{"formula": "TiNb₅Ir₂", "sg": "P4̄m2, no. 115", "xc": "DFT-r2SCAN", "density of states within about 0.2 eV of the Fermi energy [states/eV per atom]": 0.575}
{"formula": "TaSn2", "sg": "P6422", "xc": "vdW-DF-cx", "density of states within about 0.2 eV of the Fermi energy [states/eV per atom]": 0.505}
{"formula": "VPd₂", "sg": "Immm, no. 71", "xc": "rev-vdW-DF2", "density of states within about 0.2 eV of the Fermi energy [states/eV per atom]": 0.830, "mean carrier speed at the Fermi energy [10⁵ m/s]": 4.042}
{"formula": "Ca₆In₂O", "sg": "Fm3̄m, no. 225", "case": "-1% biaxial strain in the (110) plane", "xc": "DFT-r2SCAN", "density of states within about 0.2 eV of the Fermi energy [states/eV per atom]": 0.998, "ΔE vs. the undeformed cell [meV/atom]": 1.361, "average in-plane stress (σxx + σyy)/2 (tensile > 0) [GPa]": -0.801}
{"formula": "Hf₃Ti₂In₃", "sg": "Immm, no. 71", "xc": "DFT-PBEsol", "density of states within about 0.2 eV of the Fermi energy [states/eV per atom]": 0.810, "arithmetic mean of the Voigt and Reuss shear moduli [GPa]": 50.28, "VRH-averaged elastic modulus E [GPa]": 131.4, "ν_VRH": 0.307, "longitudinal acoustic velocity (polycrystalline average) [km s⁻¹]": 4.206, "transverse acoustic velocity vT in polycrystalline form [km s⁻¹]": 2.220}
{"formula": "Ca₂Fe₂Pb₂C", "sg": "C2/m, no. 12", "case": "-1.5% biaxial strain in the (001) plane", "xc": "DFT-r2SCAN", "density of states within about 0.2 eV of the Fermi energy [states/eV per atom]": 0.515, "ΔE vs. the undeformed cell [meV/atom]": 3.186, "average in-plane stress (σxx + σyy)/2 (tensile > 0) [GPa]": -1.598}
{"formula": "W₅Al₂CN₂", "sg": "R3̄m, no. 166", "xc": "DFT-PBEsol", "density of states within about 0.2 eV of the Fermi energy [states/eV per atom]": 0.634}
{"formula": "SnWSSe₃", "sg": "Pm, no. 6", "xc": "DFT-r2SCAN", "density of states within about 0.2 eV of the Fermi energy [states/eV per atom]": 0.225}
{"formula": "Ru₃Ni₂Al₅", "sg": "P2/m, no. 10", "xc": "v2-sregTM", "density of states within about 0.2 eV of the Fermi energy [states/eV per atom]": 0.209}
{"formula": "In₄NAs₂Sb", "sg": "R3m, no. 160", "case": "-1% uniaxial strain along [0001]", "xc": "DFT-HSE06", "density of states within about 0.2 eV of the Fermi energy [states/eV per atom]": 0.092}
{"formula": "CoNiAs", "sg": "P-62m", "xc": "OFR2", "density of states within about 0.2 eV of the Fermi energy [states/eV per atom]": 0.701}
{"formula": "Ti2Ge", "sg": "I4/mcm", "xc": "HSE12", "density of states within about 0.2 eV of the Fermi energy [states/eV per atom]": 0.333, "arithmetic mean of the Voigt and Reuss shear moduli [GPa]": 72.36, "VRH-averaged elastic modulus E [GPa]": 187.4, "elastic constant C11 [GPa]": 271.5, "elastic constant C12 [GPa]": 96.93, "elastic constant C13 [GPa]": 80.10}
{"formula": "Ba₂Au₃Pb₄As", "sg": "P4̄m2, no. 115", "xc": "r²SCAN+SOC", "remark": "doubtful", "density of states within about 0.2 eV of the Fermi energy [states/eV per atom]": 0.445}
{"formula": "MnFe₆", "sg": "C2/m, no. 12", "case": "+3% uniaxial strain along [010]", "xc": "DFT-PBEsol", "remark": "not the ground state; doubtful", "density of states within about 0.2 eV of the Fermi energy [states/eV per atom]": 1.534, "DOS spin polarization near EF [%]": -2.92, "largest atomic spin magnetic moment [Bohr magnetons]": 1.247, "ΔE vs. the undeformed cell [meV/atom]": 12.02, "applied uniaxial stress (σ > 0 for tension) [GPa]": 10.28}
{"formula": "Ir₈Ni", "sg": "I4/mmm, no. 139", "case": "+2% biaxial strain in the (110) plane", "xc": "SCAN", "density of states within about 0.2 eV of the Fermi energy [states/eV per atom]": 0.984, "ΔE vs. the undeformed cell [meV/atom]": 21.31, "average in-plane stress (σxx + σyy)/2 (tensile > 0) [GPa]": 12.38}
{"formula": "TiNbRu2Co2", "sg": "Imm2", "case": "+0.75% biaxial strain in the (010) plane", "xc": "DFT-r2SCAN", "density of states within about 0.2 eV of the Fermi energy [states/eV per atom]": 1.181, "ΔE vs. the undeformed cell [meV/atom]": 1.807, "average in-plane stress (σxx + σyy)/2 (tensile > 0) [GPa]": 2.811}